First-principles data

Q: What does r²SCAN give for InRh3O6 in Cmmm?
A: The formation enthalpy is -1.1 eV atom⁻¹.

Task: estimate the r²SCAN result for Sc4Bi2N in I4/mmm.
Answer: shear modulus G 39.2 GPa, Young modulus 101 GPa, ν 0.29, crystal density 6.86 g/cc, bulk modulus B 78.2 GPa and universal anisotropic index 1.2